Simulation summary

Task: estimate the RPBE ΔSCF on r2SCAN+rVV10 geometries result for an I atom (bonded to Si of the surface) of reacted SiH2I2 (split into SiH2 (on Ni and Si), I (on Ni) and I (on Si)) on clean NiSi(010) slab (Miller indices referred to the Pnma cell with b shortest) (adsorption density 0.89 nm⁻²) (remark: not checked against measurements; the thin slab distorts; the surface is metastable, as it has a lower form; other products may be lower).
Answer: I 3d5/2 core-level shift (CLS) from I bound to Si in gas-phase SiH2I2 after conversion to the vacuum scale by adding the adsorbate-free surface's work function -2.77 eV

Q: What does r2SCAN give for a Ba dopant on a Si site in quartz (SiO2) (P3_221, #154) (remark: this charge state isn't settled)?
A: The minimum Ba–O interatomic distance in charge state -2 is 2.36 Å and the barium displacement from the lattice site in the -2 charge state is 0.94 Å.

Task: estimate the rev-vdW-DF2//r2SCAN+rVV10 result for a neutral Sb atom on As's site in clean GaAs(111)B-(2×2) surface (A = 1.66 nm² per surface cell) (remark: r2SCAN+rVV10 missed its lab check).
Answer: segregation energy from the fifth atomic layer to an adatom's place (negative if favourable) -0.62 eV, segregation energy from the fifth atomic layer to the top atomic layer (a site that bears an adatom) (negative if favourable) -0.13 eV, segregation energy from the fifth atomic layer to the top atomic layer (a threefold site) (negative if favourable) -0.25 eV and seg. energy (5th → 3rd atomic plane, negative if the 3rd is preferred) -0.03 eV

Task: estimate the r2SCAN+rVV10+SOC result for intralayer interstitial Mo in free-standing monolayer MoTe2 (2H phase) (remark: such values missed their lab check).
Answer: E(2+/+) - E_VBM -0.49 eV, E_CBM - E(2+/+) 1.53 eV, (+2/+1) charge transition level relative to the vacuum level -5.44 eV, E(+/0) - E_VBM 0.15 eV, E_CBM - E(+/0) 0.89 eV and (+1/0) charge transition level relative to the vacuum level -4.80 eV